First-principles data

HSE06-D3(BJ) on r2SCAN+rVV10 geometries predicts that one H2O molecule on free-standing graphene with a divacancy whose 4 rim atoms are replaced by O (remark: r2SCAN+rVV10 missed its lab check on the few such cases measured; partly strain, at r2SCAN+rVV10's lattice constant) has an energy at the top of the permeation barrier, measured from the gas-phase level of 4.27 eV and a through-plane migration barrier (physisorbed state → TS) of 4.48 eV.
r2SCAN+rVV10//rev-vdW-DF2 predicts that the cleavage of SiH* to H* + Si* on Mo(110) with a preadsorbed O adlayer of areal density 10.7 nm⁻² (1.12 nm² cell) (remark: the same calculation in rev-vdW-DF2 missed its lab check on clean surfaces' barriers; the layer rearranges into a lower form than its reference; the layer has a lower arrangement that the search missed; the barrier may be far too high, as the path may not begin at the reactant's lowest pose; the layer rearranges into a higher form than its reference, and a lower one may exist; the saddle is mainly another motion than the bond's breaking) has an Ea,rev (from separately adsorbed products) of 0.48 eV.
r2SCAN-D4/SMD//B3LYP-D4 gives Si–N bond cleavage in Si(OH)3-NHSi(CH3)3 (a cluster model of SiCN) by OH⁻ in aqueous solution (3 further explicit waters, etchant at 1 mol/L, an alternative to the lowest path found, associative path) (remark: this method missed its lab check; ωB97M-V's Si-N barriers are far below those from measured etch rates) a Gibbs free energy barrier at 25 °C (largest rise from the reactants or any preceding minimum) of 56.0 kJ/mol.
r2SCAN-D4//ωB97X-D3(BJ) predicts that the exchange reaction MoBr4(g) + AlCl3(g) → MoBr3Cl(g) + AlBrCl2(g) (remark: not checked against measurements) has a ΔH_rxn at 298 K of 8.5 kJ/mol.
HSE predicts that wurtzite AlN with Zn on 8.33% of the cation sites and V on 4.17% of the cation sites (stress-free, one quasi-random Al42Zn4V2N48 cell) (remark: the same calculation in r2SCAN+rVV10 missed its lab check) has a high-frequency relative permittivity ε∞ perpendicular to c of 4.48 and an electronic contribution-only relative permittivity ε∞,33, 3 ∥ c of 4.66.
transition-state theory on rev-vdW-DF2//r2SCAN+rVV10 gives NH3 adsorbed on a full inhibitor layer of acetic acid (bound by AcOH → C2H3O2* + ½ H2; 7.6 per nm²) on bare ruthenium(0001) (1.57 nm² cell, gas at 10 Pa) (remark: r2SCAN+rVV10 missed its lab check on layers' densities and losses; includes a rearrangement of the surface) a lg θeq for molecular adsorption at 250 °C, with no reactions considered of -10.6.
RPBE//r2SCAN+rVV10 gives the etch step (*O)2SiF2 + HF(g) → (*O)SiF3 + *OH (HF breaking the Si-O back bond; once the site has reacted with 1 HF) on α-cristobalite SiO2(101) with 4.9 single silanols per nm² (1.63 nm² cell) (remark: not checked against measurements) a pre-reaction adsorption energy, negative for a bound state of -0.35 eV, an energy change from the separated reactants to the product of 0.04 eV and a reaction energy from the separated reactants to the product, at the best site found of -0.29 eV.
RPBE gives diffusion of the interstitial Al along the Σ3 (112)[1-10] symmetric tilt grain boundary in rock-salt TiN (remark: not checked against measurements) an E_segr vs the same defect in bulk TiN (<0 = bound) of -6.85 eV.
r²SCAN gives N_O in amorphous In-Ga-Zn-O (In:Ga:Zn = 3:1:1) (at an O site originally bonded to In at 2.12 Å, In at 2.24 Å, In at 2.34 Å, In at 2.37 Å) (remark: a learned potential made the glass; not checked against measurements, and a related check on crystals missed; a single hole may be bound too weakly; one site in one model; includes a lasting rearrangement of the glass) an effective correlation energy U of -0.38 eV.
PBEsol on r2SCAN+rVV10 geometries gives a (100) superlattice of rutile TiO2 and SnO2 (3 and 3 cation planes in turn, stress-free, space group P2, the ideal rutile cell's axes) (remark: this method missed its lab check) an optical dielectric constant along the a axis of 5.35, a bb component of the electronic dielectric tensor of 5.65 and an electronic (ion-clamped) permittivity along c of 6.15.
HSE06-D3(BJ)//r2SCAN+rVV10 gives the reaction SiHCl3(g) → SiHCl2* + Cl* (dissociative adsorption) at the two atoms of one dimer (bare Si and bare Si) on H/Si(001)-(2×1), H-covered everywhere but the reaction site (2.36 nm² cell) (remark: not checked against measurements) an adsorption energy prior to reaction, negative for binding of -0.52 eV and an energy change on going from the separated reactants to the product of -2.64 eV.
r2SCAN+rVV10//rev-vdW-DF2 gives CH2NH2* → CH2* + NH2* on Si-terminated C54-TiSi2(111) (remark: not checked against measurements) a ΔE_rxn (species adsorbed separately) of -0.63 eV.